DFT results

Formula; Space group; Case; expt.; Functional; Remark; Surface energy γ [J m-2]
trigonal AlSiCN; P3m1, #156; (11-20) slab; -; DFT (r2SCAN); -; 2.7
Nb2Cr2C3; R-3m; (0001) surface; -; DFT (r2SCAN); -; 1.7
tetragonal Cr5Mn4FeH10; P4/m, #83; (001) slab; -; DFT (r2SCAN); -; 1.5
orthorhombic La2NiSi; Amm2, #38; (001) slab, without spin polarization; -; DFT (r2SCAN); -; 0.7
cubic TiO2 (titanium(IV) oxide); Pn-3m, #224; (210) slab; TiO2 (rutile, P42/mnm): mean surface energy 2.2 J/m² (surface enthalpy); DFT (r2SCAN); -; 0.7
orthorhombic ZrTiCr2SnGe; Pmc21, #26; (021) slab; -; DFT (r2SCAN); -; 1.6
orthorhombic GeSe2S; Pna21, #33; (011) slab; -; DFT (r2SCAN); -; 0.3
tetragonal Nb4V3Mn11; P4/mmm, #123; (101) slab; -; DFT (PBEsol); -; 3.0
jacobsite (manganous ferrite); -; (310) slab; -; r2SCAN+U; -; 1.4
LiLa4MoTc2O12; P-1; (-111) surface; -; DFT (r2SCAN); may be polar; 1.4
orthorhombic Sr2CdAs2; Cmc21, #36; (011) slab; -; r2SCAN+rVV10; -; 0.8
triclinic Cr2Se2S; P-1, #2; (111) slab; -; r2SCAN+rVV10; -; 0.9